- Ni₂PdRuSi₄ [Pm]: BLYP E_f -0.33 eV/atom
- ZrSnO₃ [P4mm]: DFT-r2SCAN E_f -2.59 eV/atom
- ordered In₀.₇₅Al₀.₂₅As [R3m]: WC E_f -0.25 eV/atom
- Sr2HfTiO6 [I4/m]: DFT-PBEsol E_f -3.33 eV/atom
- Al₃NiCu [P3m1]: DFT-PBE E_f -0.43 eV/atom
- In₂Tl [P6/mmm]: PET-OMAD-S (machine-learned potential) E_f 0.02 eV/atom
- IrSeTe [Pmn2₁]: DFT-PBE E_f -0.22 eV/atom
- ordered Al₀.₅Ga₀.₅CuO₂ [P3̄m1]: DFT-PBEsol E_f -1.77 eV/atom
- Ag5PS4Cl2 [Amm2]: DFT-r2SCAN (remark: doubtful: it includes the strain energy of another functional's geometry) E_f -0.40 eV/atom
- yttrium orthoaluminate (YAlO₃) [R32]: SevenNet-l3i5+D3(BJ) (machine-learned potential) E_f -3.17 eV/atom [measured: YAlO3 (perovskite, Pnma): formation enthalpy -1813.4 kJ/mol (298 K)]
- ordered Na₀.₇₅Li₀.₂₅I [P4̄3m]: MS2 E_f -1.39 eV/atom
- Sn3Se2Te [P-3m1]: rSCAN E_f -0.36 eV/atom